{"compound": "tetragonal YOCl", "space_group": "P4/nmm", "system": "+3.38% shear strain between [001] and [100]", "method": "PET-MAD-S 1.6 (machine-learned potential)", "strain energy [meV/atom]": 1.999, "τ [GPa]": 1.109}
{"compound": "InAlP2", "space_group": "P-4m2", "system": "+2.4% uniaxial strain along [001], other dimensions held", "method": "PET-OMat-S+D3(BJ) (machine-learned potential)", "strain energy [meV/atom]": 4.360, "σ_uniaxial (tensile > 0) [GPa]": 2.538}